Task: estimate the r2SCAN+rVV10 result for the reaction MoH(C5H5)2* + H2 → MoH2(C5H5)* + CpH on β-Si3N4(0001) with 6.0 OH and 6.0 NH per nm², carrying the product of O-H* + MoCp2H2 → O-MoH(C5H5)2* + H2 (cell footprint 1.50 nm²) (remark: the slab has a lower form).
Answer: d(Mo–H) of the new bond in the product 1.68 Å

Q: What does r2SCAN+rVV10 give for the reaction MoOCl3* + H2 → MoHOCl2* + HCl on disordered RuO2 layer on Ru(0001), with 3.8 OH per nm² (a model of ruthenium's native oxide), carrying the product of O-H* + MoOCl4 → O-MoOCl3* + HCl (1.57 nm² cell) (remark: one patch of a glass that a learned potential made)?
A: The d(Mo–H) of the new bond in the product is 1.70 Å.